[SevenNet-l3i5+D3(BJ) (machine-learned potential)] PbSrSO6 [P312, no. 149] (remark: without LO-TO splitting): highest zone-center phonon frequency = 670 cm⁻¹
[HSE06] Ba2HFCl2 [P-4m2]: calculated band gap = 5.08 eV
[PBEsol] Ti4CoPd intermetallic [Cmmm, no. 65]: volume = 14.7 Å³ per atom
[MS2] ScHf3Ti2 intermetallic [P-62m, no. 189] (remark: doubtful: it includes the strain energy of another functional's geometry): formation energy = 0.03 eV per atom
[PBEsol] K3GeSe3 [C2/m, no. 12], -3.6% (010) biaxial strain: energy relative to the unstrained cell = 11.87 meV/atom, mean in-plane stress, positive in tension = -1.825 GPa
[PBEsol] In4BNP4 [R3m] (remark: without LO-TO splitting): highest zone-center phonon frequency = 702 cm⁻¹
[LDA] Al4GeAs2Se [I-42m, no. 121] (remark: doubtful: it includes the strain energy of another functional's geometry): formation energy = -0.40 eV per atom
[HISS] ordered Sc0.5Al0.5N [Cmmm, no. 65] (remark: doubtful: the cell and its end members may not have kept one structure): energy of mixing from AlN and ScN in the P42/mnm structure = 88.16 meV/atom
[PBEsol] Na2BaP2 (sodium barium phosphide) [I4/mmm, no. 139]: bulk modulus = 38 GPa
[PBEsol] CsGaBr3 (cesium gallium bromide) [P-1, no. 2]: density = 3.807 g/cm³, mean distance to the nearest neighbour = 2.644 Å, lattice constant b = 7.430 Å, lattice constant c = 8.641 Å, mean distance from Br to its nearest neighbour = 2.396 Å
[r2SCAN+D3(BJ)] La2TeSeS [P2/m, no. 10]: highest zone-centre vibration of the computed cell = 219.0 cm⁻¹, energy of mixing from La2Te2S and La2Se2S in the R-3m structure = 1.795 meV/atom
[r2SCAN] Au3Cu intermetallic [P4/mmm, no. 123]: density of states within about 0.2 eV of the Fermi level = 0.258 states/eV per atom